Simulation summary

[HSE06 hybrid DFT] CaMg2PAs in P3m1: calculated band gap = 2.02 eV
[HSE06 hybrid DFT] YNiIn2 in Cmcm, (001) surface, 7.3 Å film: calculated band gap = 0.00 eV
[HSE06 hybrid DFT] LiCrSe2 in R-3m, (11-20) surface, 14.6 Å film: calculated band gap = 0.79 eV
[HISS] PtZn7Ag in Fmm2: calculated band gap = 0.00 eV